Simulation summary

With r²SCAN, we obtain for a (010)-oriented surface of Ba1 Cu2 Si1 [No. 59] (t_film = 13.1 Å) an E_vac − E_F of 3.0 eV.

Calculations on a (100)-oriented surface of B2 Ir1 Ni3 [No. 12] (t_film = 11.3 Å) with r²SCAN+rVV10 yield an E_vac − E_F of 5.2 eV.

With r²SCAN, we obtain for the (110) surface of YIrGe [Pnma] (7.2 Å film) an E_vac − E_F of 3.8 eV.

Calculations on the (100) surface of Zr2Si [I4/mmm] (3.9 Å film) with LDA yield an E_vac − E_F of 3.9 eV.

With r²SCAN, we obtain for a (110)-oriented surface of Ag1 Au1 Cu1 In3 [No. 12] (t_film = 4.7 Å) an E_vac − E_F of 4.3 eV.

With r²SCAN, we obtain for a (100)-oriented surface of Fe1 Mn1 Si2 [No. 4] (t_film = 13.3 Å) (remark: doubtful) an E_vac − E_F of 4.3 eV.

With HSE, we obtain for a (100)-oriented surface of In1 Lu2 Ni2 [No. 127] (t_film = 3.6 Å) an E_vac − E_F of 3.0 eV.

Calculations on a (110) film of MnNi2Al3 (about 8 Å thick, with In for the outermost Al) with TM yield an E_vac − E_F of 4.2 eV.

With HSE, we obtain for a (100)-oriented surface of As2 Cr1 Cu1 Sr1 [No. 119] (t_film = 6.0 Å) an E_vac − E_F of 3.7 eV.

With HSE, we obtain for a (0001)-oriented surface of Ni9 Ti2 Zr1 [No. 166] (t_film = 6.2 Å) an E_vac − E_F of 4.9 eV.

Calculations on a (110)-oriented surface of Ga1 Ge2 Sb1 [No. 122] (t_film = 10.4 Å) with LDA yield an E_vac − E_F of 4.5 eV.

Calculations on a (110)-oriented surface of Pd4 Ru1 Ti3 [No. 123] (t_film = 6.7 Å) with HSE yield an E_vac − E_F of 4.4 eV.

With optB86b-vdW, we obtain for the (001) surface of MgB4 [Pnma] (14.8 Å film) an E_vac − E_F of 3.9 eV.

With HSE, we obtain for a (100)-oriented surface of Cu1 Mg4 Rh3 [No. 139] (t_film = 10.9 Å) an E_vac − E_F of 4.1 eV.

With vdW-DF3-opt2, we obtain for a (100) film of Cu1 Hf1 Pd2 (~8 Å thick ({110} of the parent tetragonal lattice)) an E_vac − E_F of 4.6 eV.

With SOGGA, we obtain for a (110)-oriented surface of Al1 Fe1 Mn1 W1 [No. 216] (t_film = 6.2 Å) an E_vac − E_F of 4.9 eV.

With PBEsol+SOC, we obtain for the (101) surface of CaMnSb2 [P4/nmm] (7.9 Å film) (remark: not the ground state) an E_vac − E_F of 3.9 eV.

With GGA-PBEsol, we obtain for a (11-20)-oriented surface of Ag1 S6 V3 [No. 148] (t_film = 8.2 Å) an E_vac − E_F of 5.6 eV.

With GGA-PBEsol, we obtain for a (11-20)-oriented surface of Ca1 In2 Pt4 Y1 [No. 187] (t_film = 9.1 Å) an E_vac − E_F of 4.0 eV.

With HSE, we obtain for a (100)-oriented surface of Mo1 Pd2 [No. 63] (t_film = 4.1 Å) an E_vac − E_F of 5.3 eV.

Calculations on a (001)-oriented surface of La2 Pd2 Pt1 [No. 71] (t_film = 4.0 Å) with HSE12s+SOC yield an E_vac − E_F of 2.5 eV.

With r²SCAN, we obtain for a (100)-oriented surface of C1 Ga2 Ta4 [No. 55] (t_film = 7.2 Å) an E_vac − E_F of 4.4 eV.

With BLYP, we obtain for a (010)-oriented surface of Au5 Sc1 [No. 12] (t_film = 8.1 Å) an E_vac − E_F of 4.2 eV.

Calculations on a (001)-oriented surface of Au2 Ta3 [No. 139] (t_film = 22.8 Å) with LDA yield an E_vac − E_F of 5.2 eV.

Calculations on a (001)-oriented surface of Nb1 O4 V1 [No. 12] (t_film = 18.7 Å) with GGA-PBEsol yield an E_vac − E_F of 3.8 eV.

With r²SCAN, we obtain for a (001) film of Co1 Pt1 (thickness ~7 Å, Rh replacing the outermost Pt atoms) an E_vac − E_F of 4.7 eV.

With r²SCAN+rVV10, we obtain for a (101)-oriented surface of Co1 Sn2 [No. 140] (t_film = 8.2 Å) an E_vac − E_F of 4.4 eV.

With GGA-PBEsol, we obtain for a (11-20) film of Pd1 Sc1 Si1 (≈11-Å-thick layer with the outermost Pd substituted by Au, indices in the ordered crystal's lattice basis) an E_vac − E_F of 4.5 eV.

With r²SCAN+SOC, we obtain for a sheet of SnGeTe3 an E_vac − E_F of 5.0 eV.

Calculations on a (110)-oriented surface of ordered TiTa0.5Nb0.5C2 [No. 99] (t_film = 6.6 Å) with HSE yield an E_vac − E_F of 3.7 eV.

Calculations on a (010)-oriented surface of B4 Ta1 W2 [No. 71] (t_film = 8.0 Å) with r²SCAN yield an E_vac − E_F of 4.9 eV.

Calculations on the (001) surface of SrPtGe [P213] (9.9 Å film) with HSE yield an E_vac − E_F of 3.3 eV.